zircon lutetium orthovanadate, under uniaxial strain of +1% in the [110] direction, other dimensions fixed by r2SCAN (remark: doubtful) => m$_h$* (harmonic average over directions) 6.376 mₑ
scheelite-type zirconium germanate, -1.5% (001) biaxial strain, out-of-plane dimension fixed by TM (remark: doubtful) => m$_h$* (harmonic average over directions) 1.438 mₑ
aluminum selenide [Pna2$_1$] by r2SCAN => m$_h$* (harmonic average over directions) 0.399 mₑ
C$_4$H$_6$ [C2/m], (001) in-plane biaxial strain of -2.25% by r2SCAN (remark: doubtful) => m$_h$* (harmonic average over directions) 1.204 mₑ